Calculated properties

compound, space group, case, theory, result
monoclinic CsLiH4SO5, Cm, -1.5% (001) biaxial strain, DFT (PBE), longest distance from Li to its first shell of neighbours 1.982 Å; strain normal to the (001) plane 1.402 %
LiTaO3, C2/c, -2% biaxial strain in the (100) plane, DFT (PBE), longest distance from Li to its first shell of neighbours 2.177 Å; strain normal to the (100) plane 1.361 %
triclinic Na7LiB4O10, P1, +2% (001) biaxial strain, DFT (PBE), longest distance from Li to its first shell of neighbours 2.653 Å; strain normal to the (001) plane -1.866 %
orthorhombic LiBiTi2O6, Pmm2, -1.2% uniaxial strain parallel to [100], DFT (PBE), longest distance from Li to its first shell of neighbours 2.015 Å; mean transverse strain 0.613 %
monoclinic lithium metaniobate, P21/c, +1% uniaxial strain parallel to [010], DFT (PBEsol), longest distance from Li to its first shell of neighbours 2.239 Å; mean transverse strain -0.403 %
α-lithium metaborate, -, -1.5% uniaxial strain parallel to [001], DFT (PBEsol), longest distance from Li to its first shell of neighbours 1.982 Å; mean transverse strain 0.047 %
orthorhombic NaLiAu2Ge2, Imm2, -, r2SCAN meta-GGA, longest distance from Li to its first shell of neighbours 3.715 Å
Na3Li3CdBr8, C2/m, +0.75% biaxial strain in the (100) plane, DFT (PBEsol), longest distance from Li to its first shell of neighbours 2.872 Å; strain normal to the (100) plane -0.515 %
monoclinic Li4Cl3Br, C2/m, -1.2% (010) biaxial strain, DFT (PBEsol), longest distance from Li to its first shell of neighbours 2.640 Å; strain normal to the (010) plane 0.704 %
orthorhombic RbLiTa2O6, Pmm2, +2% uniaxial strain parallel to [100], DFT (PBEsol), longest distance from Li to its first shell of neighbours 2.102 Å; mean transverse strain -0.401 %
monoclinic NaLiVO2, Cm, +1.5% uniaxial strain parallel to [010], DFT (PBE), longest distance from Li to its first shell of neighbours 1.994 Å; mean transverse strain -0.215 %
LiCo2GaO4, C2/m, +2% biaxial strain in the (001) plane, DFT (PBEsol), longest distance from Li to its first shell of neighbours 2.062 Å; strain normal to the (001) plane -1.600 %
Cs2LiVO4, Cmc21, +1% biaxial strain in the (001) plane, DFT (PBEsol), longest distance from Li to its first shell of neighbours 2.068 Å; strain normal to the (001) plane -0.477 %